We ran ωB97M-V/SMD//B3LYP-D4 on the third transition state in the aqueous cleavage of the Si-Si bond of Si(OH)3-SiH2PH2 (a cluster model of phosphorus-doped silicon) by water (3 further explicit waters, in pure water, associative path; at this point: 2 H transfers) and found that its intrinsic atomic orbital (IAO) charge on the Si center is 1.95 e and its IAO atomic charge on the departing Si atom is -0.15 e.
When the Mg-Fe pair (Mg_Ga–Fe_Ga) in wurtzite GaN (space group P6₃mc, hexagonal) (charge -1, spin 5/2, about Cs symmetry, nucleus: N with 3 Ga at 1.94 Å and 1 Fe at 1.98 Å, 1.98 Å from the atom with the most spin, mean of 2 alike) is calculated with r2SCAN on HSE06 geometries, the e²Qq/h (¹⁴N) is -0.84 MHz and the integrated spin magnetization in the atom's Voronoi volume is 0.175 electrons.
When one NH3 molecule in a-SiOₓ (x = 1.5, Si₄₄O₆₆ model) (at one cell's bottleneck, in a ring of 7 Si and 5 O atoms, centred 1.57 Å from the nearest atom of the undisturbed glass, closest contact H to O 1.80 Å) is calculated with r2SCAN+rVV10 (remark: not checked against measurements; the glass is a bond-switching model; for the intact gas, which may also react with the glass; a lower path may be missing), the activation energy for permeation, from the gas phase to the top of the easiest path through the glass is 0.84 eV, the diffusion barrier (highest point on the lowest-barrier path through the glass, relative to the lowest-energy site) is 1.52 eV and the ΔZPE (permeation barrier) is 0.18 eV.
When the CH₂CH₂CH₂CH₂CHCH ring adsorbed on Al/Ru-terminated RuAl(110) is calculated with rev-vdW-DF2 (remark: this method missed its lab check), the adsorption energy ΔE_ads (exothermic negative) is -1.28 eV and the formation energy relative to CH₄(g) and H₂(g) is 3.95 eV.
We ran optB88-vdW on rev-vdW-DF2 geometries on an ordered monolayer of the phosphonic acid C12H11O3P (R-PO(OH)2 → RPO3H* + ½ H2, R = biphenyl-4-yl) on clean Co(0001) (areal density 3.81 nm⁻², 2-molecule supercell) (remark: not checked against measurements; uncertain by about 0.2 μB) and found that its adsorption-induced change in the spin magnetic moment of the ferromagnetic slab is -0.1 μB per molecule.
We ran TASK on Ga on Hf's site near the interface of amorphous HfO2 on amorphous InGaZn4O7 (6.0 Å into the amorphous HfO2 from interface 2, at a site bonded to 6 O) (remark: one site in one model; a metastable level in HSE06; involves a charge at which the stack's own anions bond to each other; a charge may be bound only by the small cell; the same calculation in HSE06 missed its lab check) and found that its ε(+1/0) − E_VBM, a-InGaZn₄O₇ is 1.02 eV.
When an isolated Sn adatom at a close-packed step edge of Pt(100) is calculated with DFT-PBEsol (remark: the same calculation in r2SCAN+rVV10 missed its lab check on barriers), the activation energy for adatom hopping on the upper terrace is 0.837 eV, the diffusion barrier for hopping along the lower step edge is 0.482 eV, the downhill hopping barrier across the step, from the upper edge is 0.976 eV, the step-edge (Ehrlich–Schwoebel) barrier for interlayer hopping, descent saddle minus terrace saddle is 0.241 eV, the descent saddle-point energy for the exchange mechanism, relative to the upper-edge adsorption site is 1.100 eV and the Schwoebel barrier for exchange at the step edge (descent saddle less terrace saddle) is 0.365 eV.
We ran rev-vdW-DF2 on SiH₃SiH₂ adsorbed on the Si-terminated HfSi(210) surface (b < c < a) (remark: an adsorbate has partly split) and found that its adsorbate-induced work function change, one adsorbate per 1.07 nm² is 0.16 eV.
When cubic BN (F-43m) containing 5.3×10²¹ cm⁻³ substitutional Si on B sites (6.25% site fraction) (neutral dopants on a regular lattice, r2SCAN cell of the dopant-free crystal, SOC off) is calculated with HSE06 on r2SCAN geometries (remark: this method missed its lab check), the electron effective mass from the plasma frequency is 0.441 m₀ and the unscreened plasma energy ħω_p is 4.08 eV.
When a surface Ti atom (bonded to 5 O, and to C of the adsorbate; 1.5 Å below the adsorbate-free surface's top heavy atom) beside intact adsorbed 1,3-dimethylimidazol-2-ylidene on hydroxylated anatase TiO2(001), with 4.7 terminal OH per nm² (coverage 0.78 per nm²) is calculated with PBEsol ΔSCF on r2SCAN+rVV10 geometries (remark: the real surface's full reconstruction is left out; at best metastable, as a reacted form is lower; less sure for a transition metal in a compound), the ΔBE(Ti 2p3/2) vs. the substrate peak is -0.14 eV.
We ran HSE06-D3(BJ)//r2SCAN+rVV10 on the reaction Ga(CH3)3(g) + NH2* → NH(Ga(CH3)2)* + CH4(g) (exchange with a surface group; the two bonds swap partners) at a surface Al atom on otherwise adsorbate-free AlN(10-10) surface (co-adsorbed H on an adjacent N, slab supercell with 1.23 nm² surface area per side) (remark: not checked against measurements; other bonds change too; the reference surface relaxed to a lower form; the surface rearranged as it relaxed) and found that its net reaction energy including product desorption, from separated reactants to separated products is -1.81 eV and its reaction energy to the adsorbed product state, referenced to the separated reactants, before desorption is -1.53 eV.
We ran DLPNO-CCSD(T)/CBS//B3LYP-D4 plus ωB97M-V/SMD solvation on the process H₂O + Si(OH)₃(Si(GeH₃)₃) → Si(OH)₄ + SiH(GeH₃)₃ in the aqueous phase (un-ionized molecules at 1 M in pure water, without explicit solvation) (remark: checked against only a few measurements) and found that its Gibbs free energy of reaction at 25 °C is -112.6 kJ/mol.
When wurtzite Al0.75Sc0.25N with Zr on 6.25% of the cation sites and compensating vacancies on 2.08% of the cation sites ((0001) film at +1% biaxial strain, one quasi-random Al32Sc12Zr3N48 cell, lowest unconstrained path found for polarization reversal in 48 formula units) is calculated with HSE06 on r2SCAN+rVV10 geometries, the calculated VBM–CBM gap (at the transition state) is 3.5 eV.
When MoO₂I₂(ads) → MoO₂I(ads) + I(ads) on Mo(110) at a Zn precoverage of 14.3 nm⁻² (A = 1.12 nm²) is calculated with optB88-vdW//rev-vdW-DF2 (remark: the same calculation in rev-vdW-DF2 missed its lab check on clean surfaces' barriers), the transition-state energy relative to the gas-phase reactant is -1.70 eV and the transition-state energy relative to that on the clean surface, both referenced to the gas phase is 4.15 eV.
We ran DFT-PBEsol on the band of the O-H stretch of OH bonded to B (one mode per cell) at the reacting site before the step B-O-H* + HfCl4 → B-O-HfCl3* + HCl (earlier: BCl3 binds at O-H and loses Cl as HCl, then H2O replaces the grafted group's Cl with OH, releasing HCl (twice)) on α-cristobalite SiO₂(101) with a single-silanol density of 4.9 nm⁻² (simulation cell of 1.6 nm²) and found that its average bond length for the stretching mode is 0.973 Å.
We ran DD-PBE0 on HSE06 geometries on the Ni-Zn pair (Niᵢ–Zn_Si) in diamond cubic Si (charge 0, spin 1, about C3v symmetry, nucleus: Ni with 1 Zn at 2.30 Å and 6 Si at 2.48 to 2.59 Å, part of the defect and with the most spin) (remark: transition-metal guests' couplings missed their lab check; the ground state is unsure; much of the isotropic part may be the PAW potential's error; the orbital term is left out, and may be large) and found that its isotropic ⁶¹Ni hyperfine interaction is 29.4 MHz.